Calculated properties

We ran DFT-r2SCAN on a substitutional Zn impurity at the In site (next to 6 Ag and 2 In) in Sr3Ag8In3 (#12) (substitution level 1/6) and found that its substitutional energy is 0.34 eV. We ran DFT-HSE06 on a substitutional Al impurity at the Fe site in D019 Fe3Ge (#194) (substitution level 1/18) (remark: doubtful: the cells may differ in a second way, such as a distortion that only some of them made, so their differences needn't come from the stated change) and found that its DOS near E_F (about ±0.4 eV) is 0.286 states/eV per atom, its spin polarization ratio near the Fermi energy is -25.06 %, its net spin magnetization integrated over the cell is 49.16 Bohr magnetons and its largest on-site spin moment is 3.083 Bohr magnetons. When AlIn3Ga6P10 (P1) is calculated with DFT-r2SCAN, the V/N is 21.8 Å³/atom. When a substitutional In impurity at the Mg site in MgZrCo4 (#216) (substitution level 1/4) is calculated with r2SCAN+rVV10 (remark: doubtful), the net spin magnetization integrated over the cell is 21.86 Bohr magnetons. When Ta3Nb2Au (Cmmm) is calculated with DFT-r2SCAN, the mean separation ⟨d⟩ between tantalum and its 8 closest neighbors is 2.847 angstrom. When a neutral Rh vacancy (site 3 of 3) in Ca2Rh4Sn3Sb (P-4m2) (30-atom cell) is calculated with AM05, the DOS near E_F (about ±0.4 eV) is 0.526 states/eV per atom. When a (110) slab of TaNb3Ru4 (#123) (8.6 Å slab) is calculated with DFT-PBEsol, the theoretical electronic band gap is 0.00 eV. When a (110) slab of InGa2Sb3 (#36) (8.6 Å slab) is calculated with r2SCAN+D4+SOC (remark: doubtful: it includes the strain energy of another functional's geometry), the E_surf is 0.53 J/m^2. We ran PET-MAD-S 1.6 (machine-learned potential) on Cs3H2F (#139) and found that its V/N is 30.0 Å³/atom. We ran MACE-MPA-0 (machine-learned potential) on CaMgPt2Al2 (P-3m1) (remark: without LO-TO splitting) and found that its highest Γ-point phonon frequency is 320 cm⁻¹. We ran mBEEF on a neutral N-site vacancy (next to 3 Mg, 2 Nb and 1 Zr) in Mg4ZrNb3N8 (#166) (simulation box of 32 atoms) and found that its DOS near E_F (about ±0.4 eV) is 0.281 states/eV per atom. When a neutral Mg self-interstitial in MgCd5Te6 (#3) (relative to the pure elements, supercell of 24 atoms) is calculated with MACE-MPA-0 (machine-learned potential), the energy of formation is 1.06 eV.